Computed values

DFT (PBEsol) predicts that NbMnNiAl [F-43m, No. 216] (constrained to the NbMnIrAl lattice) has a magnetic moment per atom of 0.0 μB/atom.
rMS-RPBEl gives HfZrSe2Te2 [P-3m1, No. 164] (remark: doubtful: it includes the strain energy of another functional's geometry) an enthalpy of formation of -1.1 eV per atom.
DFT (r2SCAN) predicts that WNi7 [P-6m2, No. 187] (+1.5% uniaxial strain parallel to [1-100]) has a lattice parameter a of 5.061 angstrom, a lattice constant c of 4.052 angstrom, a mass density of 11.10 g cm⁻³, a mean nearest-neighbour distance of 2.472 angstrom, a shortest center-to-vertex distance in the Ni coordination polyhedron of 2.447 angstrom and a longest center-to-vertex distance in the Ni coordination polyhedron of 2.579 angstrom.
hybrid DFT (HSE06) gives MoAlGe [I4mm] a near-Fermi-level density of states (DOS, window half-width ≈ 0.2 eV) of 0.461 states/eV per atom, a mean carrier speed at the Fermi energy of 3.757 10⁵ m/s, a G_VRH of 103.3 GPa, a polycrystalline Young's modulus (Hill) of 258.5 GPa, a single-crystal elastic constant C11 of 242.6 GPa and a single-crystal elastic constant C12 of 181.8 GPa.